{"formula": "amorphous oxide of In and Ga in the atomic ratio 1:1", "case": "O atom (bonded to 2 In and 1 Ga; 3.02 Å from the defect) at an O vacancy holding one H (charge -1; as H on metal; the missing O was bonded to 2 In and 1 Ga; nearest metals Ga at 1.7 Å, In at 2.3 Å, In at 2.4 Å, Ga at 3.1 Å and In at 3.2 Å)", "xc": "DFT-r2SCAN", "remark": "not checked against measurements; a learned potential made the glass; metals trap two of the electrons, and in HSE06 such forms are almost never as stable as charge +1; without the cell's charged background, about 0.2 eV higher per unit of positive charge; with the core hole its sign may differ", "initial-state O 1s core-level binding energy shift relative to the O average in the defect-free film [eV]": 0.05, "O 1s binding energy shift without final-state effects, relative to the same atom in the absence of the defect [eV]": 0.05}
{"formula": "melt-quenched amorphous InGaZnO₄ (quench rate 3 K/ps)", "case": "O atom (bonded to 2 In and 1 Ga; to 2 In, 1 Ga and 1 Zn without the defect; 3.25 Å from the defect) at interstitial H (charge -1; as a hydroxyl; nearest metals Ga at 2.4 Å, In at 2.7 Å, Ga at 2.7 Å, In at 2.9 Å and Ga at 3.2 Å)", "xc": "DFT-r2SCAN", "remark": "not checked against measurements; a learned potential made the glass; it may ionize in a larger cell; metals trap two of the electrons, and in HSE06 such forms are almost never as stable as charge +1; without the cell's charged background, about 0.2 eV higher per unit of positive charge; with the core hole its sign may differ", "initial-state O 1s core-level binding energy shift relative to the O average in the defect-free film [eV]": -0.28, "O 1s binding energy shift without final-state effects, relative to the same atom in the absence of the defect [eV]": -0.51}